Simulation summary

r2SCAN predicts that the (101) surface of Ag3SnTe4 (space group I-42m) has a work function of 4.75 eV.
r²SCAN+D4 gives BiO(NO3) (space group Pcca) a density of 6.44 g/cm³ and an energy above competing phases of -25 meV/atom. In the lab, BiO(NO3) (phase not stated) shows a density of 4.93 g/cm³ (298 K).
r2SCAN gives spinel CdIn₂O₄(1 0 0) (remark: may be polar) a surface energy of 1.47 J/m2.
HSE06 predicts that InAsTe3 (space group P21/m) has a computed least direct gap of 0.48 eV.
HSE06 predicts that Bi₃LiS₅ (space group No. 12) has a computed least direct gap of 1.75 eV and a computed band gap with spin-orbit coupling of 0.98 eV.
r2SCAN gives BaO₆Ta₄ (space group No. 123) a formation energy of -2.68 eV/atom.
r2SCAN gives Ni3PdGe4 (space group P21/m) a formation energy of -0.28 eV/atom.
r2SCAN predicts that B₃CoMn(1 3 1) (space group No. 63) has a surface energy of 1.91 J/m2.
HSE06 predicts that Ba₂₄CuO₄₀Sn₇ (space group No. 82) has a computed band gap of 0.00 eV.
r2SCAN predicts that Bi₂NiTi₄ (space group No. 140) has a net magnetic moment of 0.00 μB/atom.
r²SCAN+rVV10 predicts that alpha-CoSn₃ has a bulk modulus of 66 GPa.
PBEsol predicts that La6Ir2Cu (space group P-31m) has a density of 7.26 g/cm³, an energy above competing phases of 128 meV/atom and a states at Fermi level of 1.17 per eV per atom.
the study of a defect (r²SCAN, against HSE06's band edges) predicts that a N_O center in Ba₃O₉Te₂ (space group No. 194) has a defect's formation energy in mid-gap, under the growth that favours it of 4.26 eV.
r²SCAN+rVV10 predicts that BiGa₂Se (space group No. 141) has a formation energy of -0.14 eV/atom.
r²SCAN+rVV10 gives FeGa₂S₄ (space group No. 164) a bulk modulus of 43 GPa.
r²SCAN+rVV10 gives In4AsP3 (space group Amm2) a formation energy of -0.35 eV/atom.
r2SCAN predicts that ordered BeSnSb₀.₁₂₅As₁.₅P₀.₃₇₅(1 1 1) (space group No. 5) (remark: may be polar) has a surface energy of 0.88 J/m2.
r2SCAN predicts that an Oᵢ center in ordered TiGe₀.₂₅Si₀.₇₅ (space group No. 11) has a binding energy of one added O atom of 1.66 eV, a volume that one added O atom takes up of 9.9 Å³ and a change of the cell's net moment with one O atom added of 0.00 μB.
r2SCAN gives NZr₃ (space group No. 194) a density of 6.57 g/cm³, an energy above competing phases of 75 meV/atom, a cohesive energy of 6.43 eV/atom and a states at Fermi level of 0.87 per eV per atom.
r2SCAN gives Cu₂Sb (space group No. 129) a density of 8.53 g/cm³, a cohesive energy of 3.41 eV/atom and a states at Fermi level of 0.273 per eV per atom. In experiments on it, the density is 8.339 g/cm³.
r2SCAN gives boron dissolved at low concentration in C₄Ti₃V (space group No. 65) a heat of solution of B on C's site of 0.61 eV, a heat of solution of B on C's site at saturation of 1.31 eV and a change of volume by one atom of B on C's site of 2.0 Å³.
r2SCAN gives B2 AgCd(2 2 1) a surface energy of 0.93 J/m2.
r2SCAN gives Ba8HfSn7O24 (space group I4/mmm) a bulk modulus of 160 GPa.
r²SCAN+rVV10 gives NbSeTe (space group No. 160) a volume of 24.9 Å³/atom.
r2SCAN gives LaZnSbO (space group P4/nmm) a surface energy of the lowest termination of the easiest face of 0.54 J/m².
r²SCAN+U predicts that AsNiO₃ (space group No. 1) has a density of 5.02 g/cm³ and an energy above competing phases of 55 meV/atom.
r2SCAN gives Al₅V₄ (space group No. 12) a volume of 14.8 Å³/atom.
HSE06 predicts that O₂Sc (space group No. 12) has a computed band gap of 5.23 eV.
HSE06 gives La₂NbO₅ (space group No. 12) a formation energy of -3.28 eV/atom.
HSE06 predicts that As₄CdIn₄Se (space group No. 160) has a computed least direct gap of 0.37 eV, a computed band gap with spin-orbit coupling of 0.24 eV, a density of 5.51 g/cm³ and an energy above competing phases of 9 meV/atom.
HSE06+D3 gives PbS₂Sn (space group No. 26) a computed least direct gap of 1.46 eV, a density of 6.75 g/cm³ and an energy above competing phases of -3 meV/atom. As measured, PbS2Sn (teallite, Pnma) has a density of 6.36 g/cm³ (measured specific gravity).
r2SCAN predicts that BeGeLi₂O₄ (space group No. 82) has a density of 3.56 g/cm³, an energy above competing phases of 18 meV/atom and a cohesive energy of 5.13 eV/atom.